Simulation summary

optPBE-vdW gives ScTiCu4In2 (space group P4/mmm) (P4/mmm order with 67% unlike pairs) (remark: doubtful: it includes the strain energy of another functional's geometry) an energy relative to the P4/mmm ordering with 100% unlike pairs of 144.7 meV atom⁻¹.